Calculated properties

gaseous MgF2⁻, doublet, anion of: magnesium difluoride by ωB97X-D3(BJ) => harmonic normal-mode frequency no. 1 of 3 counted from the lowest 178 1/cm, harmonic normal-mode frequency no. 2 of 3 counted from the lowest 520 1/cm, harmonic normal-mode frequency no. 3 of 3 counted from the lowest 654 1/cm
α-quartz SiO2(0001) surface with 9.7 geminal OH groups per nm², etch step (*O)2SiF2 + MeOH(g) → (*O)SiF2(OCH3) + *OH (MeOH breaking the Si-O back bond), 1.44 nm² cell by r2SCAN+rVV10 (remark: this method missed its lab check on barriers; a higher saddle may lie on the way) => forward barrier from the adsorbed state 1.27 eV, transition-state energy relative to the separated reactants 0.43 eV, ΔE‡_rev 0.75 eV
a-InZnO (In:Zn = 1:3), O atom (bonded to 4 Zn at 1.94 to 2.15 Å), defect-free, quenched sample 2 by r2SCAN (remark: such values missed their lab check; a learned potential made the glass) => ¹⁷O quadrupolar coupling constant C_Q -1.79 MHz, electric field gradient asymmetry parameter 0.49
overall reaction MoCl5(g) + (5/4) Si2H6(g) → Mo(s) + (5/2) SiCl2(g) + (15/4) H2(g) by optB88-vdW//rev-vdW-DF2 (remark: this method missed its lab check, putting depositions too far uphill) => reaction energy without zero-point or thermal corrections 0.23 eV, Gibbs reaction energy at 200 °C, all gases at 1 bar each -2.42 eV, Gibbs reaction energy at 300 °C, all gases at 1 bar each -2.91 eV, Gibbs reaction energy at 400 °C, all gases at 1 bar each -3.41 eV